Ir_3 on single-layer MoSe2, lowest-energy geometry found, no chemical reaction with the support by r2SCAN+rVV10 (remark: this method missed its lab check; rests on an intact structure that is metastable against reacting with the surface; the program warned about an electronic state) -> adatom detachment energy (one atom, final state an isolated adatom) 2.34 eV
ZB indium(III) arsenide, Si at the As position (SiAs) by DD-RSH-CAM (remark: spin-orbit coupling matters here, and is left out; may be too deep; this method missed its lab check) -> trap level E_t − E_v (-1/0) 0.25 eV, trap depth E_c − E_t (-1/0) 0.28 eV; vs experiment: InAs (F-43m): defect level above the valence band = 20 meV (for Si, acceptor, As site), defect level above the valence band = 0.02 eV (for Si, acceptor)